Simulation summary

monoclinic AgSbCl₆ (C2/m, no. 12)
functional: HSE06
calculated lowest direct bandgap: 2.18 eV
calculated Eg^SOC: 2.01 eV
calculated smallest direct gap including spin–orbit coupling (SOC): 2.18 eV

orthorhombic CaAg₂SiTe₄ (I222, no. 23)
functional: r2SCAN+rVV10
occupied Te 5p band centre relative to EF: -3.54 eV

monoclinic C₁₈H₁₈O₆Zn (C2, no. 5)
functional: r2SCAN+rVV10
second-order elastic constant C46: 2.0 GPa

monoclinic La₄RhPt (P2₁/m, no. 11)
functional: r2SCAN
reflectance at 450 nm: 47 %
reflectance at 550 nm: 55 %
reflectance at 633 nm: 59 %
reflectance at 650 nm: 60 %